| crystal | symmetry | case | theory | remark | result |
|---|---|---|---|---|---|
| gas-phase reaction WOCl3F + HF → WOCl2F2 + HCl | - | - | CCSD(T)//ωB97X-D3(BJ) | the same calculation in ωB97M-V missed its lab check on activation energies; its basis overbinds saddles with such heavy atoms, so the barrier is probably too low | enthalpy of activation at 298 K (singlet pathway, from separated reactants) 21.4 kJ/mol |
| gaseous Ta(NH2)3Cp2 | - | - | ωB97X-D3(BJ) | - | μ 3.15 D |
| TiCp2(NH) adsorbed on N/Ti-terminated TiN(100) | - | - | rev-vdW-DF2 | this method missed its lab check | formation energy taking Ti(s), CH4(g), NH3(g) and H2(g) as the reference states 8.15 eV |
| encounter complex of Ni(CO)3 and N2H4 en route to the oxidative-addition product Ni(NH2)2(CO)3 in the gas phase | - | S = 0 | ωB97M-V//ωB97X-D3(BJ) | not checked against measurements | enthalpy at 298 K with respect to the infinitely separated reactants -56.8 kJ/mol |
| zinc blende InP | F-43m, No. 216 | substitutional Si impurity at the In site (Si_In), q = +1 | r2SCAN + T-matrix | not checked against measurements; the defect's scattering is probably a little low; a charged defect's resonance can depend on the cell's size | f_res,min from the phonon scattering phase shifts, sharp or broad resonance 3.1 THz |
| Mg6 cluster adsorbed on clean MgO(100) | - | putative global minimum, unreacted with the surface | HSE06+D3(BJ)//r2SCAN+rVV10 | the same calculation in r2SCAN+rVV10 missed its lab check; a larger cell may hold a lower, longer shape | energy gain per atom on clustering of isolated adatoms (positive if clustering is favourable) 0.36 eV; E_b/n relative to isolated gas-phase atoms (positive = bound) 0.98 eV; fragmentation energy into adsorbed clusters of 4 and 2 atoms 1.24 eV |
| one Hf atom on free-standing monolayer h-BN with a 21.8° tilt boundary of pentagons and heptagons, with N-N bonds | - | - | HSE06+rVV10 on r2SCAN+rVV10 geometries | not checked against measurements; the highest hop lies on one face, not in the crossing; assumes that the spin changes freely | permeation barrier across the sheet, referenced to the lowest-energy site 4.02 eV |
| ordered Hf0.5Zr0.5O2 | Pc, No. 7 | Ta–F complex (Ta_Hf–F_O), polar orthorhombic phase, Hf and Zr in alternate (001) planes, charge -2, on the O site with 2 Hf at 2.13 to 2.25 Å and 2 Zr at 2.13 to 2.26 Å, atom: Hf with 6 O at 2.05 to 2.21 Å and 1 F at 2.18 Å, 2.2 Å from the defect | r2SCAN meta-GGA | - | ground-state Bader charge of Hf 2.66 e; Bader charge difference Δq of Hf (defective minus pristine crystal) 0.00 e |
| P at the coincidence boundary between Cu (001) and TiN (001) | - | 1 solute per 0.83 nm², 13:9 surface unit cell match, twist angle 33.7°, TiN strain 1.5% and 1.5% | DFT (PBEsol) | the same calculation in r2SCAN missed its lab check; an idealized interface, with no sites tried inside the TiN | Δ(2γ_int) per solute atom in the Rice-Wang model, solute on the TiN fracture surface (negative = embrittling) 0.94 eV |
| zinc blende GaAs | - | H–N complex (H_i–N_As), spin-polarized, total moment 1 μB at charge state 0 and 0 μB at charge state -1, not the lowest-energy structure but a metastable one at charge state 0 | r2SCAN meta-GGA | - | generalized coordinate change ΔQ, charge states 0/-1 11.49 amu^½ Å; maximum displacement of any atom between the q = 0 and q = -1 geometries 1.17 Å |
| elementary step Ti(CH3)Cl3* → Ti(CH2)Cl3* + H* on the Al termination of Al3Ti(110) at 10.0 nm⁻² Cl precoverage | - | cell cross-section 1.4 nm^2 | harmonic transition-state theory on optB88-vdW//rev-vdW-DF2 | the same calculation in rev-vdW-DF2 missed its lab check on clean surfaces' barriers; the layer has a lower arrangement that the search missed; the surface itself rearranges; the layer rearranges into a higher form than its reference, and a lower one may exist; may include a further rebuilding of the surface; a lower path may have been missed; may be too fast, as any rise to the separated fragments isn't counted | log10(s_r) at 300 °C, with s_r the reactive sticking coefficient without blocking by the layer -19.2 |
| wurtzite AlN | - | substitutional Mo impurity at the Al site (Mo_Al), spin-polarized, total moment 1 μB at charge state +2 and 2 μB at charge state +1 | r2SCAN meta-GGA | from an extrapolated curve; such barriers missed their lab check, and real ones can be far lower | classical hole capture barrier at charge +1 from the configuration coordinate diagram 0.08 eV |
| 4H-SiC | - | O–Sc complex (O_i–Sc_Si), 4H polytype, charge 0, spin 1/2, on the quasi-cubic site of Si, about Cs symmetry, nucleus: C with 1 O at 1.36 Å, 2 Si at 1.83 Å and 1 Sc at 2.42 Å, with the most spin | r2SCAN on HSE06 geometries | in a test radical the isotropic part was over 25% off the all-electron value | isotropic ¹³C hyperfine coupling constant 118 MHz; axial component b of the carbon-13 hyperfine tensor (A∥ = a + 2b) 63.0 MHz |
| 4-atom niobium cluster supported on bare β-Si3N4(0001) | - | putative global minimum, unreacted with the surface | HSE06+D3(BJ)//r2SCAN+rVV10 | the same calculation in r2SCAN+rVV10 missed its lab check; an atom lies within the surface; the surface is metastable, as it has a lower form | E_b/n relative to isolated gas-phase atoms (positive = bound) 6.85 eV; fragmentation energy into adsorbed clusters of 2 and 2 atoms 0.10 eV |
| W(001)/orthorhombic Hf0.5Zr0.5O2/W(001) stack with 6.0 extra O atoms per nm² | - | W atom (bonded to 2 O at 2.08 to 2.09 Å and 7 W at 2.66 to 3.47 Å; 2.8 Å from the defect's centre; in the electrode's outer plane that the polarization points towards) at F on O's site (2.4 Å into the orthorhombic Hf0.5Zr0.5O2 from the electrode's outer plane that the polarization points towards) in a stack | r2SCAN ΔSCF | atoms' shifts narrowly missed their lab check; one small model of the interface; the stack has a lower, rebuilt form | W 4f7/2 XPS peak position in binding energy (E_F = 0, calibrated to one measured peak) 31.44 eV; W 4f core-electron binding energy (CEBE) minus its mean inside the electrode without the defect 0.46 eV |
| P at the coincidence interface of Ir(111) with two sheets of graphene | - | one solute atom per 0.83 nm², matched at 13:16 surface cells, rotated by 13.9°, graphene strained by -0.5% and -0.5% | RPBE+D4 | the same calculation in r2SCAN missed its lab check; an idealized interface, with no sites tried inside the graphene; its dispersion energy is unsure; its electronic state is unsure | Rice-Wang ΔW_sep per solute, solute retained on the cleaved Ir surface (< 0 embrittling) -1.22 eV |